LDA (VWN) run on Pd3IrGeSi3 (Pm, #6) finished: density of states within about 0.2 eV of the Fermi level = 0.235 states/eV per atom
revTPSS run on InCuO2 (Cmc2_1, #36), at 2.5 GPa finished: density of states within about 0.2 eV of the Fermi level = 0.211 states/eV per atom